Formula & Space group & System & Method & Remark & Result \\
\hline
Ir$_{5}$Cr & Cmmm, orthorhombic & point defect Mo$_\text{Cr}$, sublattice concentration 1/6 & GGA-PBEsol & - & unit cell dimension a 3.800 Å; b 11.38 Å; c lattice constant 3.810 Å; average distance from the dopant site to its 12 nearest neighbors 2.685 Å; change in average atomic volume 0.729 % \\
NbHf$_{5}$B$_{4}$ & P4/m, tetragonal & - & SCAN & doubtful: it includes the strain energy of another functional's geometry & mixing energy relative to Nb$_{3}$B$_{2}$ and Hf$_{3}$B$_{2}$ in the P4/mbm structure -14.61 meV/atom \\
PdPtZrSc & - & (110)-cut slab, thickness ≈ 9 Å, Ag substituted for the outermost Pd & GGA-PBEsol & - & average nearest-neighbor distance ⟨d$_{NN}$⟩ 2.712 Å; thickness between the outermost atoms 7.427 Å; d$_{NN}$ between a substituted site and the rest of the film 2.893 Å \\
SnNi (10$\bar{1}$1) surface & P6/mmm, hexagonal & film thickness 11.4 Å & r²SCAN & - & surface energy γ 1.2 J/m² \\
TiPdSi & Pnma & (110) surface, 6.4 Å film & r²SCAN & - & average nearest-neighbor distance ⟨d$_{NN}$⟩ 2.420 Å; z$_{max}$ − z$_{min}$ of the slab's atomic positions 5.668 Å; closest atom–atom distance 2.310 Å \\
Al$_{3}$Ru$_{6}$TaTi$_{2}$ & P$\bar{3}$m1, trigonal & neutral point defect Vac$_\text{Ru}$ (next to 4 Al and 4 Ti), calculated in a cell of 36 atoms & r2SCAN+SOC & - & electronic density of states near the Fermi level (within about 0.4 eV) 0.559 states/eV per atom \\
IrTiO$_{4}$ (010) surface & Pmn2$_{1}$, orthorhombic & film thickness 9.1 Å & OFR2 & - & electron work function 5.9 eV \\
Ir2Co & C2/m & - & BLYP & - & electronic density of states near the Fermi level (within about 0.2 eV) 1.210 states/eV per atom; spin polarization around the Fermi energy -1.52 %; largest on-site spin moment 1.484 μ_B \\
Au$_{2}$PtLa$_{8}$ & - & (110)-cut slab, approximately 10 Å thick, indexed in the unit cell of the ordered structure & r²SCAN & - & electronic density of states near the Fermi level (within about 0.2 eV) 1.214 states/eV per atom \\
CdMg$_{2}$Te$_{3}$ & Cc, monoclinic & point defect Bi$_\text{Te}$ (site 1 of 3), sublattice concentration 1/18 & r²SCAN & - & total spin magnetic moment of the cell 1 μ_B; largest on-site spin moment 0.320 μ_B \\
SnPb$_{5}$Se$_{3}$Te$_{3}$ & Cm, monoclinic & - & r²SCAN & - & unit cell dimension a 14.86 Å; b 4.474 Å; c lattice constant 12.76 Å \\
Ni$_{2}$Co$_{2}$Fe & R3m, rhombohedral & - & MEAM (force field) & - & V/N 11 Å3/atom \\